{"compound": "VZrP", "space_group": "Pnma, no. 62", "method": "r2SCAN", "reflectance (450 nm) [%]": 50, "reflectance (550 nm) [%]": 51, "reflectance (633 nm) [%]": 54, "reflectance (650 nm) [%]": 54}
{"compound": "C2HN3PbS", "space_group": "Pbca, no. 61", "method": "r²SCAN + SOC", "valence spin splitting [meV]": 0.00, "valence spin splitting coefficient α [eV Å]": 0.00, "conduction spin splitting [meV]": 0.00, "conduction spin splitting coefficient α [eV Å]": 0.00}
{"compound": "TiPuTlCl6", "space_group": "C2/c, no. 15", "method": "HSE06", "computed band gap [eV]": 1.66}
{"compound": "Cs2Ca2NpS6", "space_group": "C2/m", "method": "r²SCAN+rVV10", "volume [Å³ per atom]": 30.8}
{"compound": "C6H3Li2N3O7", "space_group": "P2_1, no. 4", "method": "r²SCAN+rVV10 shifted to the HSE06 gap", "refractive index at 589 nm (at 42° from a)": 1.57, "refractive index at 589 nm (along b)": 1.77, "refractive index at 589 nm (at 36° from c)": 1.85}
{"compound": "Ti3HfSc2N6", "space_group": "C2/m, no. 12", "method": "HSE06", "computed band gap [eV]": 0.00}
{"compound": "Pd4MnV", "space_group": "Pmmm, no. 47", "method": "r2SCAN", "formation energy [eV per atom]": -0.35}
{"compound": "Cu3TiO4", "space_group": "P2/m", "method": "r²SCAN+U", "volume [Å³ per atom]": 11.5}